1. Sn4CGe3 (space group No. 115): DFT-HSE06 (remark: doubtful: it includes the strain energy of another functional's geometry) formation energy per atom 0.41 eV per atom
2. Fe2NiSi (space group No. 216): vdW-DF formation energy per atom -0.20 eV per atom